Calculated properties

InGaZnO<sub>4</sub> in the amorphous phase, O atom (of a hydroxyl; neighbours In at 2.09 Å (which has 5 O), Zn at 2.09 Å (4 O), In at 2.27 Å (6 O); H at 1.001 Å; 1.0 Å from the defect) at interstitial H (charge +1; as a hydroxyl; nearest metals In at 2.4 Å, In at 2.7 Å, Zn at 2.8 Å, Ga at 2.8 Å and In at 2.9 Å); r2SCAN with half a core hole (remark: such values missed their lab check; a learned potential made the glass); O K-edge onset energy relative to that of the same atom in the defect-free cell: 2.10 eV; E<sub>centroid</sub>(with defect) − E<sub>centroid</sub>(without defect) for the same atom's O K-edge absorption: 1.40 eV